InSbTe3 (#11) / r2SCAN+rVV10 / stiffness coefficient c46 1.3 GPa
Y6Pt2Se3S (#12) / r²SCAN / DOS at the Fermi level 0.50 per eV per atom
NaGd(NH2)4 (#15) / r²SCAN / m_e*[010] 0.44 m0 / effective mass of conduction electrons along a direction inclined 18° to the reciprocal lattice vector a* 0.49 m0 / conduction-band effective mass at 18° from the c axis 0.52 m0
Sc4MgIr2Cu (#166) / r²SCAN / shortest Sc–Cu distance 2.74 Å / shortest Sc–Ir distance 2.79 Å / shortest Sc–Mg distance 2.87 Å
Ti3Au2In (#123) / r²SCAN / magnetic moment 0.0 μB/atom
Rb2SnAs2 (#72) / r2SCAN+rVV10 / average net Bader charge per Rb atom 0.77 e / average net Bader charge per Sn atom 0.70 e / average net Bader charge per As atom -1.12 e
Sc4Ag3In2 (#12) / r²SCAN / ρλ along the worst axis 28.7 ×10⁻¹⁶ Ω m²
Er2Fe17C3 (#166) / r²SCAN / Er site magnetic moment without 4f moments -0.11 Bohr magnetons / C site magnetic moment without 4f moments -0.13 Bohr magnetons
YBiCu2O2Se2 (P4mm) / r²SCAN / in-plane (ab) electron effective mass 0.18 m0 / electron effective mass along c 0.55 m0
K3PrTm2Te6 (#12) / HSE (remark: 4f levels left out) / computed smallest direct band-gap energy E_g,dir 2.58 eV / computed E_g^SOC 1.62 eV / computed smallest direct gap including spin–orbit coupling (SOC) 2.45 eV
Ba8CuN2 (#12) / r2SCAN+rVV10 / DOS at the Fermi level 0.61 per eV per atom
KRh2O4 (#6) / HSE / maximum absolute site-projected moment within Rh spheres 0.23 Bohr magnetons
Sn5As4S (#139) / r²SCAN / unscreened Drude plasma energy 6.73 eV / lowest principal unscreened plasma frequency 6.12 eV / energy of the lowest-lying plasmon 16.07 eV / quasi-static Q_LSPR (−ε_1/ε_2) at 633 nm 0.08 / opaque-surface solar absorptance α_sol 29 % / visible light transmittance of a 10 nm film 11 %
La3HfPd12 (#123) / r²SCAN / plasma energy ħω_p 3.76 eV / rms band velocity at the Fermi level 6.67 ×10⁵ m/s / ρ_0λ product 25.2 ×10⁻¹⁶ Ω m² / min. plasma freq. 3.75 eV / maximum Drude plasma frequency 3.76 eV / product of bulk resistivity and mean free path (ρ_0λ) along the optimal axis 23.4 ×10⁻¹⁶ Ω m²
Y3SbTe2 (Immm) / r2SCAN+rVV10 / n(Y 4d) per atom summed over filled states 2.2 / n(Sb 5s) per atom summed over filled states 1.5 / centre of gravity of the occupied Sb 5s states with respect to the Fermi energy -10.17 eV / n(Sb 5p) per atom summed over filled states 3.9 / centre of gravity of the occupied Sb 5p states with respect to the Fermi energy -3.21 eV / n(Te 5s) per atom summed over filled states 1.6
PdTiS2 (#166) / r²SCAN / bulk elastic modulus 91 GPa
Ba2GaSbO (#11) / r2SCAN+rVV10 / shortest Ga–O distance 1.90 Å / shortest Ba–O distance 2.52 Å / shortest Ga–Sb distance 2.92 Å
Ba3Cu2Ga3 (#12) / r²SCAN / shear modulus μ 16.1 GPa / tensile modulus 41.4 GPa / Poisson coefficient 0.29 / density ρ 5.44 g/cm³ / incompressibility K 31.8 GPa / universal anisotropic index 1.4
Ti4InC2As (#187) / r²SCAN / n(Ti 3d) per atom summed over filled states 2.8 / centre of gravity of the occupied Ti 3d states with respect to the Fermi energy -2.38 eV / n(In 5s) per atom summed over filled states 1.2 / centre of gravity of the occupied In 5s states with respect to the Fermi energy -5.37 eV / n(In 5p) per atom summed over filled states 2.3 / centre of gravity of the occupied In 5p states with respect to the Fermi energy -2.70 eV
V2P3O10 (#11) / r2SCAN+U shifted to the HSE06 gap / energy at which direct absorption first reaches 10 per micrometre 1.66 eV / maximum theoretical PV efficiency for a 0.5-micrometer-thick absorber (direct absorption only) 16.5 %
Y3Pd2Ga3Ge (P-62m) / r²SCAN / ρλ along the worst axis 31.0 ×10⁻¹⁶ Ω m²
Tl3PaPu2S6 (#12) / r2SCAN+rVV10 / 3p-projected local density of states at the Fermi level per eV per sulfur atom 0.020
Ge3MoF9 (#9) / r2SCAN+U / average volume per atom 17 Å^3/atom
ScWReO8 (P3m1) / r2SCAN+rVV10 / m_e* 2.60 m0
C12H12NaO12Sm (C2221) / HSE (remark: 4f levels left out) / computed smallest direct band-gap energy E_g,dir 3.78 eV
Fe3Pt5 (#15) / r²SCAN / total DOS at the Fermi energy calculated with SOC 0.52 per eV per atom / cohesive energy including spin-orbit coupling 5.20 eV per atom
Li2Nb4O11 (C2/m) / HSE / computed smallest direct band-gap energy E_g,dir 4.28 eV / computed E_g^SOC 4.12 eV
BaPbSe2 (#25) / r2SCAN shifted to the HSE06 gap + SOC / index of refraction along a at a wavelength of 589 nm 3.71 / refractive index for 589 nm light polarised parallel to the b-axis 4.24 / n (E ∥ c, λ = 589 nm) 3.50
MgZn2F6 (#162) / r2SCAN shifted to the HSE06 gap / static refractive index n(0) 1.46 / ion-clamped dielectric constant 2.15 / 589 nm refractive index 1.47 / Δn (long-wavelength limit) 0.021 / optical anisotropy Δn (589 nm) 0.021 / Abbe number 100
SrCu3Si2 (C2/m) / r²SCAN / mean Bader basin volume V_Bader of Sr 18.5 Å3 / mean Bader basin volume V_Bader of Cu 14.2 Å3 / mean Bader basin volume V_Bader of Si 19.5 Å3
Cs3Ag(SeO4)2 (#164) / r²SCAN / formation enthalpy -1.3 eV per atom
V3O7 (#59) / r2SCAN+U+rVV10 shifted to the HSE06 gap / static refractive index n(0) 2.25 / ion-clamped dielectric constant 5.04 / 589 nm refractive index 2.47 / Δn (long-wavelength limit) 0.277 / optical anisotropy Δn (589 nm) 0.482 / energy at which direct absorption first reaches 1 per micrometre 2.43 eV